crystal  space group  method  remark  mixing enthalpy with respect to P-31m SnSiTe3 and P-31m SnGeTe3 [meV/atom]
Sn2SiGeTe6  P31m  rMS-RPBEl  doubtful: it includes the strain energy of another functional's geometry  1.788